{"compound": "amorphous niobium tantalum oxide (Ta/(Nb+Ta) = 0.33)", "method": "r²SCAN with HSE06's shift", "remark": "a learned potential made the glass", "theoretical Tauc gap [eV]": 4.18}
{"compound": "a-Sn0.53Ge0.3In0.17Ox", "method": "r²SCAN with HSE06's shift", "remark": "a learned potential made the glass", "theoretical Tauc gap [eV]": 2.52, "refractive index at 633 nm": 2.007}
{"compound": "a-Hf0.7Al0.24La0.06Ox", "method": "r²SCAN with HSE06's shift", "remark": "a learned potential made the glass", "theoretical Tauc gap [eV]": 5.69, "refractive index at 633 nm": 2.000}
{"compound": "a-Ca-Si-O-N (cation ratio Ca:Si = 50:50, N/(N+O) = 0.47)", "method": "r²SCAN with HSE06's shift", "remark": "a learned potential made the glass", "theoretical Tauc gap [eV]": 4.34, "refractive index at 633 nm": 1.859}
{"compound": "a-Al0.71P0.29Ox", "method": "r²SCAN with HSE06's shift", "remark": "a learned potential made the glass", "theoretical Tauc gap [eV]": 6.41, "refractive index at 633 nm": 1.595}
{"compound": "a-Ge–Se–S (7 at.% Ge, 43 at.% Se and 50 at.% S)", "method": "r²SCAN with HSE06's shift", "remark": "a learned potential made the glass; this method failed a lab check: Tauc gap, between like materials", "theoretical Tauc gap [eV]": 2.01}
{"compound": "a-Hf0.57Ti0.23W0.2Ox", "method": "r²SCAN with HSE06's shift", "remark": "a learned potential made the glass", "theoretical Tauc gap [eV]": 4.08, "refractive index at 633 nm": 2.111}
{"compound": "a-Ge–Sb–Te (13 at.% Ge, 19 at.% Sb and 68 at.% Te)", "method": "r²SCAN with HSE06's shift", "remark": "a learned potential made the glass; this method failed a lab check: Tauc gap, between like materials", "theoretical Tauc gap [eV]": 0.444}